First-principles data

crystal	symmetry	theory	field gradient Vzz (Ca) [×10²¹ V/m²]	field gradient's asymmetry (Ca)	quadrupole coupling size (Ca) [MHz]	highest NQR line (Ca) [MHz]	field gradient Vzz (Ga) [×10²¹ V/m²]	field gradient's asymmetry (Ga)
GaAu₇Ca₂	#115	r2SCAN meta-GGA	2.69	0.20	2.65	0.566	-1.63	0.00